According to rev-vdW-DF2//r2SCAN+rVV10, the reaction Mo(CO)2(NO)* + H2 → MoH(CO)2(NO)* + H* (with that H on an atom that held the fragment) on amorphous WO3 with 4.1 OH per nm² (a model of tungsten's native oxide), carrying the product of O-H* + Mo(MeCp)(CO)2(NO) → O-Mo(CO)2(NO)* + MeCpH (1.46 nm² cell) (remark: not checked against measurements; a lower path may exist; one patch of a glass that a learned potential made; the path was followed in a higher electronic state; the precursor's own reaction is doubtful) has an energy of the transition state with respect to the separated reactants of 1.14 eV.

According to transition-state theory on optB88-vdW//r2SCAN+rVV10, GaCl3 adsorbed on a full inhibitor layer of butanethiol (bound by BuSH → C4H9S* + ½ H2; 5.6 per nm²) on bare TiN(100) (1.78 nm² cell, gas at 10 Pa) (remark: not checked against measurements; the reference layer relaxed to a lower form; with estimated vibrations) has a log10 of the equilibrium site occupancy (fraction of sites) by the intact molecule at 250 °C, neglecting reactions of -8.5.

According to r2SCAN+rVV10, the reaction [C4H9S]* + InMe3 → Me* + [C4H9S]InMe2 (InMe3 = trimethylindium) at a full inhibitor layer of butanethiol (bound by BuSH + OH* → C4H9S* + H2O; 3.3 per nm²) on amorphous HfO2 with 6.7 OH per nm² (1.19 nm² cell) (remark: not checked against measurements; from a constrained structure, not a true saddle; one patch of a glass that a learned potential made; the products lie above the transition state) has an energy of the transition state with respect to the separated reactants of -0.14 eV.

According to rev-vdW-DF2//r2SCAN+rVV10, RuO4 adsorbed on a full inhibitor layer of butanoic acid (bound by nPrCOOH → C4H7O2* + ½ H2; 6.3 per nm²), less one molecule per cell, on clean Ru(0001) surface (1.57 nm² supercell) (remark: not checked against measurements; it binds more strongly between the inhibitors; the adsorbed precursor is ionized, so this holds only at about one per cell) has a ΔE_ads for the molecularly adsorbed state (negative = stable) of -0.80 eV.

At the transition-state theory on ωB97M-V//r2SCAN+rVV10 level, tetrakis(tert-butoxo)hafnium adsorbed on a-Al2O3 with 7.2 F/nm² (cell footprint 2.22 nm², gas pressure set to 10 Pa) (remark: not checked against measurements; includes a rearrangement of the surface; one patch of a glass that a learned potential made; the slab has a lower form) shows a log10 of the equilibrium site occupancy (fraction of sites) by the intact molecule at 250 °C, neglecting reactions of 0.0.

According to r2SCAN+rVV10, the reaction InCp → In* + C5H5* (InCp = (cyclopentadienyl)indium) at a full inhibitor layer of butanethiol (bound by BuSH → C4H9S* + ½ H2; 5.9 per nm²) on clean Mo(110) surface (1.54 nm² supercell) (remark: not checked against measurements; other bonds change too; the inhibitors move aside, over an unknown barrier) has an energy change of reaction from isolated reactants to adsorbed products of 1.26 eV.

According to transition-state theory on rev-vdW-DF2//r2SCAN+rVV10, the reaction MoOCl4 → MoOCl4(Cl)* (in which the surface's Si-Cl bond parts, with what it took from the surface in brackets) on Cl-covered α-cristobalite SiO2(101) (Cl coverage 4.9 nm⁻²) (cell footprint 1.63 nm², gas pressure set to 10 Pa) (remark: this method missed its lab check on sticking probabilities; the product can fall back, so it assumes a further step that takes 1 s) has a log10 of the net rate per site in s⁻¹ at 150 °C, for this reaction in the absence of competing ones of -13.4, a log10 of the net rate per site in s⁻¹ at 250 °C, for this reaction in the absence of competing ones of -13.1, a log10 of the net rate per site in s⁻¹ at 350 °C, for this reaction in the absence of competing ones of -13.1 and a log10 of the net rate per site in s⁻¹ at 450 °C, for this reaction in the absence of competing ones of -13.2.

According to optB88-vdW//r2SCAN+rVV10, the reaction Ru(acac)3 → C15H20O6Ru* + H* (by C-H scission; Ru(acac)3 = tris(acetylacetonato)ruthenium) on clean (001) surface of C54-TiSi2 (1.57 nm² supercell) (remark: r2SCAN+rVV10 missed its lab check on barriers; crowded by its periodic images; other bonds change too; the slab has a lower form) has an energy of the transition state with respect to the separated reactants of -5.51 eV.

At the transition-state theory on rev-vdW-DF2//r2SCAN+rVV10 (no better than guessing on published processes) level, the initial uptake of bis(ethylcyclopentadienyl)ruthenium with no inhibitor on bare Ru(0001) versus hydroxylated wurtzite ZnO(0001), with 5.6 bridging OH per nm² (p_precursor = 10 Pa) (remark: this method missed its lab check on sticking probabilities; first steps on ideal surfaces, not a film's selectivity; the limits are for a further step that takes 1 s or no time; this approach missed its lab check on selectivity; uptake on Ru(0001) may be too high; uptake on ZnO may be too high) shows a minimum log10 ratio of the uptake rate on Ru(0001) to that on ZnO at 250 °C of 12.6, a minimum log10 ratio of the uptake rate on Ru(0001) to that on ZnO at 350 °C of 11.3, an upper bound for the uptake rate on Ru(0001) relative to that on ZnO, as log10, at 250 °C of 13.9 and an upper bound for the uptake rate on Ru(0001) relative to that on ZnO, as log10, at 350 °C of 13.1.

At the optB88-vdW//r2SCAN+rVV10 level, the reaction Co(iPr-amd)2 → C16H33CoN4* + H* (by C-H scission; Co(iPr-amd)2 = bis(N,N'-diisopropylacetamidinato)cobalt) on clean Cu(111) surface (1.48 nm² supercell) (remark: r2SCAN+rVV10 missed its lab check on barriers; a lower, reacted state exists; the adsorbed molecule has a nearly broken bond) shows an activation barrier from the adsorbed state of 0.94 eV.

According to optB88-vdW//r2SCAN+rVV10, the reaction HfCl4 → HfCl3* + Cl* at a full inhibitor layer of butylsilane (bound by SiH3(nBu) → SiC4H11* + ½ H2; 4.7 per nm²) on bare W(110) (1.48 nm² cell) (remark: not checked against measurements; from a constrained structure, not a true saddle; other bonds change too; the top may be a constrained point on the way into the layer) has an energy of the transition state with respect to the separated reactants of 1.04 eV and a transition-state energy difference between the inhibited and uninhibited surfaces (inhibited − uninhibited, each at its best site) of 3.48 eV.

According to transition-state theory on rev-vdW-DF2//r2SCAN+rVV10, the reaction C6H17N2Si* → CH2* + C5H15N2Si* at a full inhibitor layer of bis(dimethylamino)dimethylsilane (bound by SiMe2(NMe2)2 → SiC6H17N2* + ½ H2; 0.7 per nm²) on clean Co(0001) surface (1.47 nm² supercell) (remark: r2SCAN+rVV10 missed its lab check on layers' densities and losses; the products may lie far above their lowest places; with estimated vibrations) has a base-10 logarithm of the reverse rate coefficient in s⁻¹ at 250 °C of 10.6.

At the transition-state theory on rev-vdW-DF2//r2SCAN+rVV10 level, the reaction MoO2(acac)* + H2 → MoHO(OH)(acac)* on amorphous Si3N4 with 4.3 NH2 and 4.3 NH per nm², carrying the product of N-H* + MoO2(acac)2 → N-MoO2(acac)* + Hacac (2.33 nm² cell, gas at 10 Pa) (remark: not checked against measurements; its edge-sharing tetrahedra may be unusually reactive; one patch of a glass that a learned potential made; the precursor's own reaction is doubtful; the product can fall back, so it assumes a further step that takes 1 s; the reference surface relaxed to a lower form; the slab has a lower form; with estimated vibrations) shows a log10 of the net rate per site in s⁻¹ at 150 °C, for this reaction in the absence of competing ones of -18.6, a log10 of the net rate per site in s⁻¹ at 250 °C, for this reaction in the absence of competing ones of -17.2, a log10 of the net rate per site in s⁻¹ at 350 °C, for this reaction in the absence of competing ones of -16.3 and a log10 of the net rate per site in s⁻¹ at 450 °C, for this reaction in the absence of competing ones of -15.6.

According to r2SCAN+rVV10, SiCl4 adsorbed on hydrogen-passivated Si0.5Ge0.5(100)-(2×1) surface with a single H on every dimer atom (1.22 nm² supercell) (remark: one random arrangement of the alloy) has a change in the surface-normal dipole moment per cell on adsorption, positive if its positive end is on the vacuum side of 0.02 e Å, a zero-point energy (ZPE) contribution to the adsorption energy of 0.01 eV and a harmonic-limit adsorption entropy at 250 °C, 1 bar of -145 J/(mol K).

According to transition-state theory on ωB97M-V//r2SCAN+rVV10, the reaction Ru(tmm)(CO)3 → Ru(tmm)(CO)2* + CO (Ru(tmm)(CO)3 = tricarbonyl(trimethylenemethane)ruthenium) on H-terminated Si(110) (one H per top-layer Si atom) (cell footprint 1.25 nm², gas pressure set to 10 Pa) (remark: not checked against measurements) has a 250 °C desorption rate constant of the gaseous product, as log10(k/s⁻¹) of 12.9.

At the optB88-vdW//r2SCAN+rVV10 level, the reaction O-H* + Hf(MeCp)2Me(OMe) → O-Hf(MeCp)2Me* + MeOH (Hf(MeCp)2Me(OMe) = methoxo(methyl)bis(methylcyclopentadienyl)hafnium) on amorphous InGaZnO4 with 6.9 OH per nm² (1.16 nm² cell) (remark: not checked against measurements; one patch of a glass that a learned potential made; the slab has a lower form) shows an energy change of reaction from isolated reactants to adsorbed products of -1.98 eV, a reaction energy including product desorption, relative to the separated reactants of -0.92 eV and a by-product desorption energy of 1.05 eV.